{"compound": "Ba3In4Ge2(010)", "space_group": "C2/m", "system": "4.8 Å film", "method": "HISS", "computed band gap [eV]": 0.00}
{"compound": "ZrTiPt2Si2", "space_group": "Pmc21", "method": "r2SCAN+SOC", "remark": "doubtful: it includes the strain energy of another functional's geometry", "formation energy [eV per atom]": -1.13}
{"compound": "Zr6C3O2", "space_group": "C2/m", "method": "DFT (PBEsol)", "density of states within about 0.4 eV of the Fermi level [states/eV per atom]": 0.294, "shear modulus (Hill average) [GPa]": 118.8, "Young's modulus (Hill average) [GPa]": 297.0, "Poisson's ratio (Hill average)": 0.249, "longitudinal speed of sound in a polycrystal [km/s]": 7.174, "transverse speed of sound in a polycrystal [km/s]": 4.145}
{"compound": "La8GeTe4S3", "space_group": "R-3m", "method": "rev-vdW-DF2", "density of states within about 0.4 eV of the Fermi level [states/eV per atom]": 0.418}
{"compound": "Mg3YCu8", "space_group": "Cm", "system": "neutral Mg on the Cu site (site 4 of 4), 36-atom cell", "method": "DFT (PBEsol)", "density of states within about 0.4 eV of the Fermi level [states/eV per atom]": 0.453}
{"compound": "Mg2Sc2Ag3Zn", "space_group": "P-4m2", "method": "r2SCAN+D3(BJ)", "density of states within about 0.4 eV of the Fermi level [states/eV per atom]": 0.535}
{"compound": "Al2GeSe(110)", "space_group": "I-42d", "system": "10.1 Å film", "method": "r2SCAN+rVV10", "electron affinity [eV]": 4.45}
{"compound": "Cu2ZnSnSe3Te", "space_group": "Cm", "method": "HSE06 hybrid DFT", "density of states within about 0.4 eV of the Fermi level [states/eV per atom]": 0.013}
{"compound": "Fe3Co3Pt2Ni2(110)", "space_group": "P4mm", "system": "5.9 Å film", "method": "HSE06 hybrid DFT", "work function [eV]": 4.76}
{"compound": "Pt3NiCuAl7", "space_group": "Amm2", "system": "neutral vacant Al site (site 4 of 5), 24-atom cell, from the pure elements", "method": "r2SCAN+rVV10", "remark": "doubtful: it includes the strain energy of another functional's geometry", "formation energy [eV]": 2.74}
{"compound": "Hf3ZrC2N2(010)", "space_group": "C2/m", "system": "8.1 Å film", "method": "PET-OMAD-S (machine-learned potential)", "surface energy [J/m²]": 3.28}
{"compound": "Ta4GaTeSe3S4", "space_group": "R3m", "method": "DFT (PBEsol)", "formation energy [eV per atom]": -0.88}
{"compound": "Cs2Cu3SnF12", "space_group": "R-3m", "system": "neutral vacant Cu site, 36-atom cell", "method": "r2SCAN meta-GGA", "remark": "not the ground state; doubtful: the moment doesn't fit the electron count, so bands are partly filled on this k-mesh", "net spin moment of the cell [μB]": 4.279, "largest spin moment on one atom [μB]": 0.956}
{"compound": "Hf3Se4(110)", "space_group": "C2/m", "system": "13.7 Å film", "method": "DFT (PBEsol)", "surface energy [J/m²]": 0.92}
{"compound": "W2SnS4Se2", "system": "sheet", "method": "r2SCAN meta-GGA", "remark": "doubtful", "ionization energy [eV]": 5.76}
{"compound": "CoPtNi2", "space_group": "P4mm", "method": "HSE06 hybrid DFT", "magnetic moment [μB per atom]": 1.00}
{"compound": "rock salt ZnO", "system": "Zn-site Zr, 1 in 27", "method": "mBEEF", "remark": "doubtful: it includes the strain energy of another functional's geometry", "substitution energy [eV]": -1.88}
{"compound": "Ru7Co3", "space_group": "P-6m2", "system": "Co-site Ga (site 2 of 2), 16.7% Ga", "method": "DFT (PBEsol)", "density of states within about 0.4 eV of the Fermi level [states/eV per atom]": 0.969, "spin polarisation near the Fermi level [%]": -4.18, "net spin moment of the cell [μB]": 5.585, "largest spin moment on one atom [μB]": 1.210}
{"compound": "BaMnFeAs2", "space_group": "I-4m2", "method": "HSE06 hybrid DFT", "density of states within about 0.2 eV of the Fermi level [states/eV per atom]": 0.225, "spin polarisation near the Fermi level [%]": 93.39, "largest spin moment on one atom [μB]": 4.156}
{"compound": "RhAsP", "space_group": "P21", "method": "DFT (PBEsol)", "remark": "without LO-TO splitting", "highest zone-center phonon [cm⁻¹]": 450}
{"compound": "Rh3Cu3S8", "space_group": "R-3m", "system": "neutral Rh on the Cu site (4-fold site), 28-atom cell", "method": "r2SCAN+D3(BJ)+SOC", "density of states within about 0.4 eV of the Fermi level [states/eV per atom]": 0.555}
{"compound": "VSn3S8", "space_group": "R-3m", "method": "r2SCAN meta-GGA", "lattice constant a [Å]": 7.374, "lattice constant c [Å]": 17.35}
{"compound": "TiPtCu4", "space_group": "F-43m", "method": "r2SCAN+SOC", "formation energy [eV per atom]": -0.30}
{"compound": "LaScZn2", "space_group": "P4/mmm", "method": "r2SCAN meta-GGA", "density of states within about 0.4 eV of the Fermi level [states/eV per atom]": 0.860}